Computed values

Compound; Case; Method; Remark; Result
Ta at the Σ5 (210)[001] symmetric tilt grain boundary in bcc Mo; one solute atom per 0.89 nm²; RPBE; only its sign in r2SCAN was checked against measurements; Rice-Wang strengthening energy per solute atom (positive = strengthening, negative = embrittling), solute left at its as-cleaved site 0.17 eV
oxygen at the coincidence-lattice interface of molybdenum (110) with the titanium-terminated (111) face of TiN; area per solute 0.98 nm², supercell with 14:13 surface cells, rotation angle 0.8°, in-plane strains in TiN of 0.2% and -2.7%; r2SCAN; "this method missed its lab check; an idealized interface, with no sites tried inside the TiN"; "ΔW_sep per solute atom (Rice-Wang), solute on the TiN fracture surface, negative for embrittlement -2.08 eV; solute-induced change in the work of separation per unit area, with the solute left on the TiN fracture surface -0.34 J/m^2"
C at the coherently matched interface of an h-BN bilayer with Cu(111); area per solute 0.66 nm², supercell with 1:1 surface cells, rotation angle 0°, in-plane strains in BN of 0.7% and 0.7%; r²SCAN+rVV10; "the same calculation in r2SCAN missed its lab check; an idealized interface, with no sites tried inside the BN; may not be fully relaxed; includes a transfer of charge that parted faces wouldn't have"; "ΔW_sep per solute atom (Rice-Wang), solute on the BN fracture surface, negative for embrittlement 4.51 eV; solute-induced change in the work of separation per unit area, with the solute left on the BN fracture surface 1.10 J/m^2"
H at the coincidence interface of Ir(111) with N-terminated TiN(111); one solute atom per 1.02 nm², matched at 16:13 surface cells, rotated by 13.9°, TiN strained by 0.8% and 0.8%; r2SCAN; "this method missed its lab check; an idealized interface, with no sites tried inside the TiN"; "ΔW_sep per solute atom (Rice-Wang), solute on the TiN fracture surface, negative for embrittlement -1.13 eV; solute-induced change in the work of separation per unit area, with the solute left on the TiN fracture surface -0.18 J/m^2"
Cu in hcp Ru at the symmetric tilt grain boundary with boundary plane (11-22) and rotation axis [1-100]; A = 0.95 nm² per solute; PBEsol; only its sign in r2SCAN was checked against measurements; free-surface minus interface segregation energy per solute atom (Rice-Wang, negative = embrittling), with the most stable site on either fracture surface -1.01 eV
Cl substituting for Al at the coincidence interface of RuAl(110) with Ti(0001); one solute atom per 1.26 nm², matched at 10:18 surface cells, rotated by 5.3°, Ti strained by -2.2% and -4.2%; PBEsol; "the same calculation in r2SCAN missed its lab check; an idealized interface, with no sites tried inside the Ti; the conductor would break within itself first"; change in ideal work of separation per segregant atom, Rice-Wang thermodynamic model, segregant on the Ti fracture surface (negative if embrittling) -2.88 eV
F impurity at the coincidence interface of (110)-oriented Mo and (0001)-oriented Ti; 1.05 nm² of interface per solute atom, supercell with 15:14 surface cells, rotation angle 0.4°, in-plane strains in Ti of 1.4% and -0.6%; r2SCAN; "this method missed its lab check; an idealized interface, with no sites tried inside the Ti; the partner has distorted; a lower, rearranged form isn't counted; the host has moments that may be an artifact"; "change in ideal work of separation per segregant atom, Rice-Wang thermodynamic model, segregant on the Mo fracture surface (negative if embrittling) -0.34 eV; W_sep(segregated) − W_sep(clean), solute on the Mo free surface -0.05 J/m^2"
Cl substituting for Ru at the metastable form of the coincidence interface of RuAl(110) with O-terminated α-quartz SiO2(0001); area per solute 1.26 nm², supercell with 10:6 surface cells, rotation angle 0°, in-plane strains in SiO₂ of 1.1% and -1%; PBEsol; "the same calculation in r2SCAN missed its lab check; an idealized interface, with no sites tried inside the SiO2; the partner has distorted; the clean interface may be only metastable; a lower, rearranged form isn't counted; the interface was relaxed in a higher electronic state; the conductor would break within itself first; the fracture surfaces are metastable; the bare oxygen-rich face may have a lower form"; ΔW_sep per solute atom (Rice-Wang), solute on the RuAl fracture surface, negative for embrittlement -0.80 eV
Ti impurity at the coincidence interface of (110)-oriented Mo and (0001)-oriented Ru; 1.05 nm² of interface per solute atom, supercell with 15:16 surface cells, rotation angle 24.7°, in-plane strains in Ru of 3% and 0.9%; PBEsol; "the same calculation in r2SCAN missed its lab check; an idealized interface, with no sites tried inside the Ru"; change in ideal work of separation per segregant atom, Rice-Wang thermodynamic model, segregant on the Mo fracture surface (negative if embrittling) -0.05 eV
interstitial H at the coincidence interface of Al-terminated θ-CuAl2(001) with O-terminated α-quartz SiO2(0001); area per solute 1.08 nm², supercell with 3:5 surface cells, rotation angle 15°, in-plane strains in SiO₂ of 3.5% and -0.4%; r2SCAN; "this method missed its lab check; an idealized interface, with no sites tried inside the SiO2; the partner has distorted; the conductor would break within itself first; the fracture surfaces are metastable; the bare oxygen-rich face may have a lower form"; "ΔW_sep per solute atom (Rice-Wang), solute on the CuAl₂ fracture surface, negative for embrittlement 0.22 eV; solute-induced change in the work of separation per unit area, with the solute left on the CuAl₂ fracture surface 0.03 J/m^2"
Cl occupying W sites at the coincidence-lattice interface of tetragonal WSi₂(110) against Ti-terminated TiN(111); area per solute 0.71 nm², supercell with 4:9 surface cells, rotation angle 0.2°, in-plane strains in TiN of 1.2% and 0.4%; RPBE; "the same calculation in r2SCAN missed its lab check; an idealized interface, with no sites tried inside the TiN; the conductor would break within itself first"; ΔW_sep per solute atom (Rice-Wang), solute on the TiN fracture surface, negative for embrittlement -5.08 eV
C solute at the Σ9 (111)/(-1-15)[1-10] asymmetric tilt GB in fcc Cu; A = 1.00 nm² per solute; r2SCAN; only its sign was checked against measurements; "free-surface minus interface segregation energy per solute atom (Rice-Wang, negative = embrittling), with the most stable site on either fracture surface -0.37 eV; ΔW_sep (solute at its lowest-energy fracture-surface site) -0.06 J/m^2"
NiSi₂ (fluorite, C1), Σ11 (113)[1-10] symmetric tilt GB, Cu on Si site; A = 0.72 nm² per solute; RPBE; not checked against measurements; Rice-Wang strengthening energy per solute atom (positive = strengthening, negative = embrittling), solute left at its as-cleaved site 1.00 eV
interstitial O at the metastable form of the coincidence interface of Si-terminated NiSi2(111) with N-terminated TiN(111); area per solute 0.88 nm², supercell with 7:12 surface cells, rotation angle 10.9°, in-plane strains in TiN of -2.8% and -2.8%; RPBE; "the same calculation in r2SCAN missed its lab check; an idealized interface, with no sites tried inside the TiN; the clean interface may be only metastable; a lower, rearranged form isn't counted; the fracture surfaces are metastable; a lower, rearranged form on a fracture surface isn't counted; the conductor would break within itself first"; ΔW_sep per solute atom (Rice-Wang), solute on the NiSi₂ fracture surface, negative for embrittlement -0.61 eV
Ru_Al at the (211) twin boundary in θ-CuAl₂; A = 0.74 nm² per solute; PBEsol; not checked against measurements; free-surface minus interface segregation energy per solute atom (Rice-Wang, negative = embrittling), with the most stable site on either fracture surface 0.41 eV
interstitial C at the coincidence interface of B20 CoSi(001) with two sheets of graphene; solute density one per 0.77 nm², 4:15 coincidence cell, 15° rotation, graphene strained by 0.8% and -3%; rev-vdW-DF2; "the same calculation in r2SCAN missed its lab check; an idealized interface, with no sites tried inside the graphene; the interface was relaxed in a higher electronic state"; ΔW_sep per solute atom (Rice-Wang), solute on the CoSi fracture surface, negative for embrittlement 0.02 eV
S substituting for Co at the coincidence interface of Si-terminated CoSi2(111) with Ru(0001); 0.86 nm² of interface per solute atom, supercell with 7:13 surface cells, rotation angle 5.2°, in-plane strains in Ru of 2% and 2%; r2SCAN; "this method missed its lab check; an idealized interface, with no sites tried inside the Ru; the conductor would break within itself first"; "ΔW_sep per solute atom (Rice-Wang), solute on the CoSi₂ fracture surface, negative for embrittlement -1.92 eV; solute-induced change in the work of separation per unit area, with the solute left on the CoSi₂ fracture surface -0.36 J/m^2"
Cu at the coincidence interface of Rh(111) with N-terminated TiN(111); one solute atom per 1.00 nm², matched at 16:13 surface cells, rotated by 13.9°, TiN strained by -0.4% and -0.4%; RPBE; "the same calculation in r2SCAN missed its lab check; an idealized interface, with no sites tried inside the TiN"; ΔW_sep per solute atom (Rice-Wang), solute on the TiN fracture surface, negative for embrittlement 0.22 eV
Re segregant at the Al-terminated Mo(110)/α-Al₂O₃(0001) coincidence interface; area per solute 0.77 nm², supercell with 11:4 surface cells, rotation angle 7.1°, in-plane strains in Al₂O₃ of 2.4% and -3.9%; RPBE; "the same calculation in r2SCAN missed its lab check; an idealized interface, with no sites tried inside the Al2O3; the cell's two interfaces act on each other across the thin layer"; change in ideal work of separation per segregant atom, Rice-Wang thermodynamic model, segregant on the Mo fracture surface (negative if embrittling) 0.16 eV
Ti substituting for Al at the Σ9 (221)[1-10] symmetric tilt grain boundary in CsCl-type NiAl; A = 0.74 nm² per solute; r2SCAN; "not checked against measurements; the cut leaves faces that lie above the crystal's plain ones"; "free-surface minus interface segregation energy per solute atom (Rice-Wang, negative = embrittling), with the most stable site on either fracture surface 0.20 eV; ΔW_sep (solute at its lowest-energy fracture-surface site) 0.04 J/m^2; E_seg^FS (substitutional in bulk NiAl → lowest-energy site on either fracture surface, negative = bound) -0.33 eV"
Cu at the coincidence interface of Ru(0001) with Ta-terminated WC-type TaN(0001); one solute atom per 1.01 nm², matched at 16:13 surface cells, rotated by 13.9°, TaN strained by 2.2% and 2.2%; r2SCAN; "this method missed its lab check; an idealized interface, with no sites tried inside the TaN; the host has moments that may be an artifact; the conductor would break within itself first"; "ΔW_sep per solute atom (Rice-Wang), solute on the TaN fracture surface, negative for embrittlement -0.41 eV; solute-induced change in the work of separation per unit area, with the solute left on the TaN fracture surface -0.06 J/m^2"
W substituting for Co at the Σ11 (113)[1-10] symmetric tilt grain boundary in fluorite CoSi2; one solute atom per 0.94 nm²; PBEsol; "not checked against measurements; the fracture surfaces are metastable"; Rice-Wang strengthening energy per solute atom (positive = strengthening, negative = embrittling), solute left at its as-cleaved site 0.68 eV
C interstitial at the coincidence-site-lattice interface between RuAl(110) and Ta-terminated TaN(0001) with the WC structure; area per solute 1.51 nm², supercell with 6:10 surface cells, rotation angle 24.7°, in-plane strains in TaN of 1.6% and -0.5%; PBEsol; "the same calculation in r2SCAN missed its lab check; an idealized interface, with no sites tried inside the TaN; a lower, rearranged form isn't counted; the conductor would break within itself first"; ΔW_sep per solute atom (Rice-Wang), solute on the RuAl fracture surface, negative for embrittlement 0.29 eV
interstitial H at the (211) twin boundary in C11b WSi2; one solute atom per 0.85 nm²; RPBE; not checked against measurements; Rice-Wang strengthening energy per solute atom (positive = strengthening, negative = embrittling), solute left at its as-cleaved site -1.06 eV
Ru at the Ir/SiO₂ coincidence phase boundary, (111) plane of Ir against the O-terminated (0001) plane of α-quartz SiO₂; area per solute 0.83 nm², supercell with 13:4 surface cells, rotation angle 13.9°, in-plane strains in SiO₂ of -0.4% and -0.4%; RPBE; "the same calculation in r2SCAN missed its lab check; an idealized interface, with no sites tried inside the SiO2; the partner has distorted; the fracture surfaces are metastable; the bare oxygen-rich face may have a lower form"; change in ideal work of separation per segregant atom, Rice-Wang thermodynamic model, segregant on the Ir fracture surface (negative if embrittling) 0.25 eV
silicon at the coincidence-lattice interface between Cu(111) and the C-terminated (-1-1-1) face of cubic 3C-SiC; area per solute 0.72 nm², supercell with 13:9 surface cells, rotation angle 13.9°, in-plane strains in SiC of -1.4% and -1.4%; r2SCAN; "this method missed its lab check; an idealized interface, with no sites tried inside the SiC"; "change in ideal work of separation per segregant atom, Rice-Wang thermodynamic model, segregant on the Cu fracture surface (negative if embrittling) 0.13 eV; W_sep(segregated) − W_sep(clean), solute on the Cu free surface 0.03 J/m^2"
P at the Σ11 (113)[1-10] symmetric tilt grain boundary in fcc Ir; one solute atom per 0.86 nm²; RPBE; only its sign in r2SCAN was checked against measurements; free-surface minus interface segregation energy per solute atom (Rice-Wang, negative = embrittling), with the most stable site on either fracture surface -2.78 eV
silicon atom replacing iridium at the Σ3 [1-10](112) symmetric tilt grain boundary in IrAl of CsCl type; A = 0.88 nm² per solute; PBEsol; not checked against measurements; free-surface minus interface segregation energy per solute atom (Rice-Wang, negative = embrittling), with the most stable site on either fracture surface -3.24 eV
Mn_Al at the Σ5 (310)[001] STGB of CsCl-type RhAl; A = 0.84 nm² per solute; RPBE; not checked against measurements; Rice-Wang strengthening energy per solute atom (positive = strengthening, negative = embrittling), solute left at its as-cleaved site 0.07 eV
F at the coincidence interface of Rh(111) with β-Si3N4(0001); one solute atom per 1.56 nm², matched at 25:3 surface cells, rotated by 30°, Si3N4 strained by 2% and 2%; r2SCAN; "this method missed its lab check; an idealized interface, with no sites tried inside the Si3N4; the host has moments that may be an artifact; may not be fully relaxed; includes a transfer of charge that parted faces wouldn't have"; "ΔW_sep per solute atom (Rice-Wang), solute on the Si₃N₄ fracture surface, negative for embrittlement -2.27 eV; solute-induced change in the work of separation per unit area, with the solute left on the Si₃N₄ fracture surface -0.23 J/m^2"
Zn solute atom at the [001] symmetric tilt Σ5 (310) grain boundary in face-centred cubic Rh; A = 0.91 nm² per solute; RPBE; only its sign in r2SCAN was checked against measurements; free-surface minus interface segregation energy per solute atom (Rice-Wang, negative = embrittling), with the most stable site on either fracture surface -0.75 eV
interstitial B at the coincidence interface of B20 CoSi(001) with Ti-terminated TiN(111); area per solute 1.15 nm², supercell with 6:15 surface cells, rotation angle 0°, in-plane strains in TiN of 1.5% and -2.4%; r2SCAN; "this method missed its lab check; an idealized interface, with no sites tried inside the TiN; the host has moments that may be an artifact; the interface was relaxed in a higher electronic state; the conductor would break within itself first"; "ΔW_sep per solute atom (Rice-Wang), solute on the CoSi fracture surface, negative for embrittlement 0.81 eV; solute-induced change in the work of separation per unit area, with the solute left on the CoSi fracture surface 0.11 J/m^2"